Ba₂TiNbO₆ (P4/mmm), neutral native Ti interstitial (Tiᵢ), 30-atom supercell / AM05 / density of states within about 0.4 eV of the Fermi energy 0.330 states/eV per atom
blue gold (AuIn₂), Ru-on-In substitution (Ru_In), 25% Ru substitution / r2SCAN / density of states within about 0.4 eV of the Fermi energy 0.671 states/eV per atom
NbTi2Mo2S10 (Cm), neutral Ti vacancy (site 2 of 2), 30-atom cell / r²SCAN+D3(BJ) (remark: doubtful: the cell, or its vacuum, may be too small for this result) / density of states within about 0.4 eV of the Fermi energy 0.386 states/eV per atom
Ge₃C₄ (Cm) / HSE12s / density of states within about 0.4 eV of the Fermi energy 0.139 states/eV per atom